formula; space group; system; functional; remark; result
gaseous MoBr4; -; name: molybdenum tetrabromide; ωB97M-V//ωB97X-D3(BJ); -; ground-state multiplicity 3
Nb; Im-3m; free-standing 0.45 nm diameter [110] nanowire, 4 atoms per repeat, 300 K, current along the wire; RPBE on rescaled r2SCAN geometries; "not checked against measurements; the k-mesh may miscount a channel; run without spin, though it may be magnetic"; "ballistic Landauer conductance 5.86 G₀; specific ballistic conductance G_b/A 2.88 ×10¹⁵ S/m²; ballistic conductance per unit area normalised by its bulk value 1.57; electrical conductivity normalized to the bulk value for the same constant relaxation time 1.42"
splitting of surface-bound Al(N(CH3)2)F into adsorbed Al(N(CH3)2) and one fluorine adatom on an Al3Ta(110) slab terminated by aluminum; -; -; optB88-vdW//rev-vdW-DF2; the same calculation in rev-vdW-DF2 missed its lab check; forward activation barrier from the adsorbed reactant 0.87 eV
a-In2O3; -; "H atom (of a hydroxyl; nearest O at 0.970 and 2.29 Å; its O has In at 2.23 Å (which has 6 O), In at 2.32 Å (6 O), In at 2.33 Å (6 O)) at interstitial H (charge +1; as a hydroxyl; nearest metals In at 2.5 Å, In at 2.6 Å, In at 2.7 Å, In at 2.8 Å and In at 3.0 Å)"; r²SCAN; "such values missed their lab check, which had only other elements; a learned potential made the glass"; "²H quadrupole coupling C_Q (eQV_zz/h) 0.290 MHz; asymmetry parameter η of the electric field gradient tensor 0.03"
WFCl5⁺ → WFCl4⁺ + Cl (gas phase); -; -; ωB97M-V//ωB97X-D3(BJ); not checked against measurements; dissociation energy D_0 0.54 eV
c-BN; -; P(B), charge +1, 1 unpaired electron, no free-carrier scattering, 1e20 defects/cm³; HSE06 (partly with r2SCAN force constants) + T-matrix and Boltzmann transport; "the same calculation in r2SCAN missed its lab check on dopants that give free carriers; the defect's scattering is probably a little low; leaves out scattering by the defect's spin or reorientation"; "⟨τ_ph-def⁻¹⟩ at 3 THz (IFC perturbation only) 0.043 ns⁻¹; ⟨τ_ph-def⁻¹⟩ at 4 THz (IFC perturbation only) 0.14 ns⁻¹; ⟨τ_ph-def⁻¹⟩ at 6 THz (IFC perturbation only) 0.78 ns⁻¹; ⟨τ_ph-def⁻¹⟩ at 8 THz (IFC perturbation only) 2.8 ns⁻¹; ⟨τ_ph-def⁻¹⟩ at 12 THz (IFC perturbation only) 23 ns⁻¹; ⟨τ_ph-def⁻¹⟩ at 16 THz (IFC perturbation only) 74 ns⁻¹"
Si(111) with a full layer of F, one on each top Si atom; -; "etch step (*Si)SiF3 + F2(g) → *SiF + SiF4(g) (F2 breaking the last Si-Si back bond; once the site has reacted with 2 F2), 1.15 nm² cell"; HSE06-D3(BJ)//r2SCAN+rVV10; "r2SCAN+rVV10 missed its lab check on barriers; a higher saddle may lie on the way; a lower path may exist; an adsorbed atom starts beneath the surface; other bonds change too; the etchant has already bound at the start; the saddle covers only part of the step; the saddle may be that of another motion"; E_TS − E_products(ads) 7.38 eV
CO on N-precovered Ru(0001) (3.9 N/nm²); -; 1.02 nm² cell; rev-vdW-DF2; the search may have missed a lower arrangement of the layer; "q_Bader(ads) -0.18 e; Δφ on adsorption 0.15 eV; upper end of the adsorbate's harmonic vibrational spectrum 1979 1/cm"
decomposition of surface-bound CHCHCH2O to surface-bound CCHCH2O and hydrogen adatom on Co(0001); -; -; harmonic transition-state theory on rev-vdW-DF2; this method missed its lab check on barriers; "lg(k_fwd/s⁻¹) at 200 °C 11.4; lg(k_fwd/s⁻¹) at 300 °C 11.7; lg(k_fwd/s⁻¹) at 400 °C 12.0; log10 of the site-normalized backward rate constant in s⁻¹ at unit coverages, 300 °C 8.6"
a-InZnO (In:Zn = 2:1); -; "O atom (bonded to 3 In and 1 Zn; 3.90 Å from the defect) at an O vacancy holding two H (charge 0; as two H on metals; the missing O was bonded to 4 In; nearest metals In at 2.1 Å, In at 2.2 Å, In at 2.7 Å, In at 3.0 Å and In at 3.5 Å)"; HSE06 on r2SCAN geometries; "such values missed their lab check; a learned potential made the glass; the structure isn't a minimum in HSE06"; ¹⁷O QCC (C_Q) -3.03 MHz
HfO2 (polar orthorhombic, No. 29) doped with Gd and Ta on 3.12% and 3.12% of the cation sites respectively; -; stress-free, one quasi-random Hf30GdTaO64 cell; r2SCAN+rVV10; -; "effective coordination of Gd atoms 6.8; mean bond distance of Gd to its bonded neighbours 2.283 Å; effective coordination of Hf atoms 6.8; mean bond distance of Hf to its bonded neighbours 2.132 Å; effective coordination of Ta atoms 6.6; mean bond distance of Ta to its bonded neighbours 2.047 Å"
the gas-phase dissociative electron attachment e⁻ + NbMe2 → NbMe + CH3⁻; -; -; r2SCAN-D4//ωB97X-D3(BJ); not checked against measurements; E_th (thermochemical, 0 K) 2.75 eV
RuAl; Pm-3m; free-standing 1.05 nm thick (110) film, 5 atomic layers, with 7.9 H atoms/nm² adsorbed in an ordered layer on the top face; r²SCAN; "magnetic here, unlike the bulk, perhaps spuriously; functionals differ widely on its moments"; density of states at the Fermi energy per conductor atom 0.806 states/(eV atom)
Ti2Rh; I4/mmm; (101) top surface, current in that plane and perpendicular to [010], single crystal with fully diffuse surfaces; r2SCAN + a Boltzmann size-effect model; "not checked against measurements; its bulk resistivity comes from a calculation that missed its lab check"; "thin-film resistivity at 295 K and 5 nm thickness 41.1 uOhm cm; thin-film resistivity at 295 K and 10 nm thickness 28.1 uOhm cm; thin-film resistivity at 295 K and 20 nm thickness 21.1 uOhm cm"
free-standing (101) slab of polar orthorhombic (Pca21) HfO2 with 8 cation layers; -; polar axis c, with 4 H2O taken up on each face and 1 × (H⁺ taken off on the positive face and H⁺ added on the negative face) per 36 Å² cell; PBEsol on r2SCAN+rVV10 geometries; "not checked against measurements; some molecules are loosely bound and turn easily; sensitive to the arrangement of H"; vacuum-level shift on going from the negatively to the positively polarised face 1.48 eV
Al2O3(0001) (α phase, clean surface); -; "C atom (in C2H5Al; bonded to 3 H and C) of reacted AlEt3 (split into C2H5Al (on O) and 2 × C2H5 (on Al)), coverage 0.73 per nm²"; HSE06 ΔSCF on r2SCAN+rVV10 geometries; "not checked against measurements; other products may be lower"; C 1s chemical shift ΔE_b against C with 3 H and one C as neighbours in a free triethylaluminium (TEAl) molecule -1.47 eV